Computed values

When substitutional Mg on the Ti site in amorphous Ti47N33O20 (arithmetic mean over sites) is calculated with r²SCAN (remark: not checked against measurements; a learned potential made the glass; some hops end in hardly any well; sites were chosen for an easy hop of the host's atom), the barrier to hop into a neighbouring Ti vacancy is 0.24 eV.
When substitutional Mg on the Ti site in amorphous Ti35Al15N50 (arithmetic mean over sites) is calculated with PBEsol on r²SCAN geometries (remark: not checked against measurements; a learned potential made the glass; some hops end in hardly any well; sites were chosen for an easy hop of the host's atom), the barrier to hop into a neighbouring Ti vacancy is 0.32 eV.